Computed values

Formula & Symmetry & Functional & Hyperbolic spectral bandwidth Δ(ħω) [eV] & Average interband ε₂ between 800 and 2500 nm \\
\hline
Ga$_6$Fe$_6$Sc & Immm, no. 71 & DFT-r2SCAN & 0.00 & 39 \\
PtVB & Cmcm, no. 63 & DFT-r2SCAN & 0.00 & 43 \\
Mg3Pt12Ge & P4/mmm & DFT-r2SCAN & 0.00 & 38 \\
Zn$_8$Sr$_3$ & Immm, no. 71 & DFT-r2SCAN & 0.00 & 38 \\
SnNiMg$_{14}$ & Amm2, no. 38 & DFT-r2SCAN & 0.00 & 78 \\
ZrPd6Al5 & Cmmm & DFT-r2SCAN & 0.00 & 33 \\
Na2YF6 & P-62m & DFT-r2SCAN & 0.00 & 4.4 \\
Y3Ir3Si & C2/m & DFT-r2SCAN & 0.00 & 34 \\
VTiGeN & P$\bar{3}$m1, no. 164 & DFT-r2SCAN & 0.00 & 45 \\
D019 Mg$_3$Y & P6$_3$/mmc, no. 194 & DFT-r2SCAN & 0.00 & 40 \\
AlGa$_3$Ir$_4$Ca$_2$ & P$\bar{4}$m2, no. 115 & DFT-r2SCAN & 0.00 & 36 \\
Ag$_2$Mg$_4$Ba & R$\bar{3}$m, no. 166 & DFT-r2SCAN & 0.00 & 29 \\